Compound  Symmetry  System  Functional  Remark  Mean electron effective mass [electron masses]
Bi₃SbTe₆  Cm  2D sheet, 1 ML  r²SCAN+D3(BJ)  -  0.11
PdRbCsCl₆  F4̄3m  -  DFT-LDA  -  0.56
SnSi₅  P3m1  -  GLLB-SC  -  0.30
SnO  Pmn21  sheet, 1 layer  SCAN  doubtful  0.53
ZrAsPS₆  Pm  -  GGA-PBEsol  -  0.71
Al₃Ga₄InSb₈  Pm  -  r²SCAN+D3(BJ)  -  0.07
KCsH₂F₄  I422  -  GGA-PBEsol  -  0.52
NbTaY₂O₈  P1  -  r²SCAN+D3(BJ)-ATM  -  1.56
ZnCdMg₂S₃O  Pm  -  r²SCAN  -  0.26
3R-moly disulfide  R3m  2D sheet, 3 ML  PBE+D3(BJ)  -  0.74
BiTeI  P63mc  sheet, 4 layers  PBEsol+D3  -  0.35
MoSeTe  R3m  2D sheet, 1 ML  r²SCAN  -  0.57
HfSiN₂O  Cm  -  GGA-PBEsol  -  1.08
demicheleite-(I) (BiSI)  Pnma  -  AM05  -  0.37
GaIn₂Se₃  P1  -  r²SCAN  -  0.13
InGa3Se2S2  P3m1  -  PBEsol+D3(BJ)  -  0.13